DFT results

Janus 2H MoSSe monolayer (no substrate) with substitutional N_S
functional: HSE06 hybrid DFT
remark: such values missed their lab check
ε(0/−) − Ev: 1.10 eV
Ec − ε(0/−): 1.00 eV
defect level ε(0/-1) with respect to the vacuum level: -4.96 eV